* Co(CO)(NO)* dissociation to Co(NO)* + CO* on Si-precovered CoSi(100) (Co/Si termination, 15.4 Si adatoms nm⁻²), cell cross-section 1.17 nm^2: rev-vdW-DF2 (remark: this method missed its lab check on clean surfaces' barriers; the surface itself rearranges; the layer rearranges into a higher form than its reference, and a lower one may exist) barrier height from the adsorbed reactant to the transition state 1.27 eV
* dissociation of adsorbed Al(C$_{2}$H$_{5}$)$_{3}$F into Al(C$_{2}$H$_{5}$)$_{3}$* and F* on Al-terminated RuAl(100): RPBE//rev-vdW-DF2 (remark: only an estimate, as no saddle converged) barrier height from the adsorbed reactant to the transition state 0.94 eV